First-principles data

Task: estimate the DFT-HSE06 result for Si_Hf near the o-Hf$_{0.5}$Zr$_{0.5}$O$_{2}$(100)/a-SiO$_{2}$ interface (6.3 Å deep on the o-Hf$_{0.5}$Zr$_{0.5}$O$_{2}$ side of interface 1, site bound to 7 O) (remark: one site in one model).
Answer: total spin magnetic moment (q = 0) 0.00 μB, nearest-neighbor distance of the Si atom, to O, charge state 0 1.652 angstrom and intrinsic atomic orbital charge, Si atom, q = 0 1.68 e

Task: estimate the PBEsol on HSE06 geometries result for a complex of substitutional boron on the gallium site and a gallium interstitial (B$_{Ga}$–Ga$_{i}$) in wurtzite GaN [No. 186] (charge 0, spin 1/2, about Cs symmetry, nucleus: Ga with 4 N at 1.97 to 2.01 Å, 2.5 Å from the atom with the most spin) (remark: the isotropic part lacks core polarization).
Answer: isotropic hyperfine parameter a(⁶⁹Ga) 63.6 MHz and axial hyperfine coupling constant b of ⁶⁹Ga (with A∥ = a + 2b) 5.20 MHz

Q: What does LAK on r²SCAN geometries give for a Zn atom (bonded to 4 O; 3.48 Å from the defect) at an O vacancy holding one H (charge +1; as H on metal; the missing O was bonded to 2 Ga and 1 Zn; nearest metals Ga at 1.7 Å, Ga at 1.7 Å, Zn at 2.6 Å, Ga at 3.5 Å and Zn at 3.5 Å) in amorphous 2:3:1 indium-gallium-zinc oxide (remark: such values missed their lab check; a learned potential made the glass; includes a lasting rearrangement of the glass)?
A: The C_Q(⁶⁷Zn) is 12.2 MHz.

Q: What does optB88-vdW//rev-vdW-DF2 give for H abstraction from NH$_{3}$* forming NH$_{2}$* and H* on Mo(110) functionalized with 2.3 acac per nm² (1.75 nm² cell, acac: acetylacetonate) (remark: the same calculation in rev-vdW-DF2 missed its lab check on clean surfaces' barriers; the layer has a lower arrangement that the search missed)?
A: The forward barrier E$_{a}$,fwd, referenced to the adsorbed reactant is 1.07 eV.

Q: What does ωB97M-V/SMD//B3LYP-D4 give for the H$_{3}$PO$_{4}$-assisted Si-O hydrolysis step in aqueous etching of SiO$_{2}$ (modeled by the Si(OH)$_{3}$-OSi(OH)$_{2}$F cluster) (microsolvated by 3 extra waters, 1 mol/L etchant, associative route) (remark: this method missed its lab check)?
A: The gas-phase electronic contribution to the activation free energy at 25 °C is -46.0 kJ mol⁻¹, the continuum solvation contribution to the Gibbs energy of activation at 25 °C is 46.8 kJ mol⁻¹, the zero-point energy contribution to the Gibbs free energy of activation at 25 °C is 2.2 kJ mol⁻¹, the thermal enthalpy correction to ΔG‡ (excluding ZPE) at 25 °C is -5.7 kJ mol⁻¹ and the entropic contribution (−TΔS‡) to the Gibbs free energy of activation at 25 °C is 69.6 kJ mol⁻¹.

Q: What does DFT-r2SCAN give for substitutional copper on the silicon site (CuSi) in cubic Mo3 Si1 [No. 223] (remark: not checked against measurements)?
A: The defect formation energy of dissolved Cu, chemical potentials fixed by bulk Cu and bulk Si is 1.50 eV.

Task: estimate the DFT-r2SCAN result for an In atom (bonded to 4 O at 2.01 to 2.09 Å) in amorphous In-Ga-Zn oxide (In:Ga:Zn = 2:1:2) (defect-free, quenched sample 7) (remark: such values missed their lab check, which had only other elements; a learned potential made the glass; the sign means little, as η is near 1).
Answer: quadrupole coupling constant C_Q of ¹¹⁵In 172 MHz and EFG asymmetry parameter η 0.93

Q: What does DFT-r2SCAN give for an O atom (bonded to 1 In and 2 Ga; 3.51 Å from the defect) at an O vacancy holding one H (charge +1; as H on metal; the missing O was bonded to 3 In and 1 Ga; nearest metals In at 2.5 Å, In at 2.5 Å, In at 2.7 Å, Ga at 2.7 Å and In at 3.0 Å) in In-Ga-O in the amorphous phase (In:Ga at. ratio 1:1) (remark: not checked against measurements; a learned potential made the glass; includes a lasting rearrangement of the glass; without the cell's charged background, about 0.2 eV higher per unit of positive charge; with the core hole its sign may differ)?
A: The initial-state contribution to the O 1s binding energy shift from the average over O atoms in the defect-free film is 0.33 eV and the O 1s binding energy shift in the initial-state approximation, relative to the same atom without the defect is 0.39 eV.

Task: estimate the r²SCAN-D4/SMD//B3LYP-D4 result for the aqueous oxidation of the Ge-H bond of Ge(GeH3)3-H (a cluster model of germanium) by H2O2 with HF (3 further explicit waters, etchant at 1 mol/L, its parts already together, one-step oxidation) (remark: this method missed its lab check; the change with temperature is unreliable; B3LYP-D4 and ωB97M-V disagree, so the saddle may be misplaced; ωB97M-V's barriers for Ge and SiGe are far above those from measured etch rates).
Answer: base-10 logarithm of the per-bond Eyring rate in s⁻¹ at 80 °C and a pre-associated etchant concentration of 1 mol L⁻¹ 0.5

Task: estimate the DFT-r2SCAN result for the (101) surface of TaAl3 [I4/mmm] (D022 structure, 17.5 Å slab, with a stepped cut in a cell of 5.04 × 7.40 Å at 73°, for the Al atom 0.74 Å below the outermost atom) (remark: r2SCAN probably overstates the clean faces' magnetism).
Answer: Bader charge 0.29 e, minimum Al-Al distance 2.676 angstrom and atomic moment μ$_{at}$ 0.00 μB

Q: What does DFT-r2SCAN give for Mn diffusion along the Σ9 (111)/(-1-15)[1-10] asymmetric tilt grain boundary in fcc Cu (remark: this method missed its lab check)?
A: The relative stability of substitutional Mn (energy above the lowest-energy Mn state there) is 0.00 eV.

Q: What does DFT-r2SCAN give for an O atom (of a hydroxyl; neighbours Zn at 1.96 Å (which has 4 O), Ga at 2.12 Å (5 O), In at 2.52 Å (6 O); H at 0.961 Å; 0.96 Å from the defect) at interstitial H (charge -1; as a hydroxyl; nearest metals Ga at 2.4 Å, Zn at 2.4 Å, Ga at 2.5 Å, Ga at 2.5 Å and In at 2.8 Å) in amorphous 1:4:1 indium-gallium-zinc oxide (remark: such values missed their lab check; a learned potential made the glass; metals trap two of the electrons, and in HSE06 such forms are almost never as stable as charge +1)?
A: The C_Q (e²qQ/h) of ¹⁷O is -6.53 MHz and the EFG asymmetry parameter η is 0.84.